Calculated properties

The (10-10) surface plane of zeta′-Au5Sn (4.4 Å slab) was studied in r2SCAN meta-GGA, where its theoretical band gap equals 0.00 eV. Measurements on bulk Au5Sn (R32) find a band gap of 0 eV (a metal, no gap).
The (10-11) surface plane of Co2Cu2Al (R-3m) (8.8 Å slab) was studied in HSE06 hybrid DFT, where its theoretical band gap equals 0.00 eV.
Within HSE06 hybrid DFT, the (0001) surface plane of RhCu3Ga3 (P6_3/m) (4.1 Å slab) is found to have a theoretical band gap of 0.00 eV.
Zn4As5P3 (P1) was studied in evGW0@r2SCAN, where its theoretical band gap equals 2.02 eV.
Within HSE06 hybrid DFT, the (10-11) surface plane of lanthanum yttrium oxide (LaYO3) (P6/mmm) (8.1 Å slab) is found to have a theoretical band gap of 3.72 eV.
Within HSE06 hybrid DFT, aluminum orthovanadate (AlVO4) (Fd-3m) (remark: doubtful: the cells may differ in a second way, such as a distortion that only some of them made, so their differences needn't come from the stated change) is found to have a theoretical band gap of 4.47 eV.
The (110) surface plane of BeGeSb2 (I-42d) (4.1 Å slab) was studied in MS-B86bl, where its theoretical band gap equals 0.58 eV.
The (100) surface plane of SrAu3Si2 (C2/m) (14.6 Å slab) was studied in HISS, where its theoretical band gap equals 0.00 eV.
Within DFT-LDA, Zr3HfTi2Pd6 (Cmmm) is found to have a theoretical band gap of 0.00 eV.
Within r2SCAN meta-GGA, a slab model of the (110) surface of YAu2In (~7 Å thick, outermost Au replaced by Cu) is found to have a theoretical band gap of 0.00 eV.
Within DFT (PBEsol), the (100) surface plane of TaPd2 (Immm) (4.3 Å slab) is found to have a theoretical band gap of 0.00 eV.
The (001) surface plane of ScTi3 (Pmmn) (20.9 Å slab) was studied in GAM, where its theoretical band gap equals 0.00 eV.
The (010) surface plane of Nb3WMo2 (Cm) (6.4 Å slab) was studied in HSE06 hybrid DFT, where its theoretical band gap equals 0.00 eV.
A slab model of the (100) surface of CaCuAl (ca. 14 Å thick, in the ordered crystal's own setting, outermost Cu sites occupied by Pt) was studied in HSE06 hybrid DFT, where its theoretical band gap equals 0.00 eV.
HfZrS2Te2 (Cm) was studied in HISS, where its theoretical band gap equals 0.54 eV.
The (110) surface plane of Cu2HgSiS2Se2 (Fmm2) (13.9 Å slab) was studied in PBEsol+D3(BJ) (remark: doubtful: the gap is so narrow that the bands may be crossed or inverted), where its theoretical band gap equals 0.05 eV.
Within r2SCAN meta-GGA, the (001) surface plane of YScPd (Pnma) (4.2 Å slab) is found to have a theoretical band gap of 0.00 eV.
Within HISS, RbBiF6 (R-3) is found to have a theoretical band gap of 6.29 eV.
Within r2SCAN meta-GGA, MgLa2Cu2 (P4/mbm) is found to have a theoretical band gap of 0.00 eV.
Within r2SCAN+SOC, Au3In (Pmmn) is found to have a theoretical band gap of 0.00 eV.
Within HSE06 hybrid DFT, the (100) surface plane of Hg2ZnTe3 (I-4m2) (4.5 Å slab) is found to have a theoretical band gap of 2.11 eV.
TaNbZn6 (Pmm2) was studied in r2SCAN meta-GGA, where its theoretical band gap equals 0.00 eV.
Within DFT (PBEsol), the (110) surface plane of MgRh2In (Fm-3m) (4.4 Å slab) is found to have a theoretical band gap of 0.00 eV.
Within HISS+SOC, a (10-10) film of CaHgSn (about 8 Å thick, with Cd for the outermost Hg) is found to have a theoretical band gap of 0.00 eV.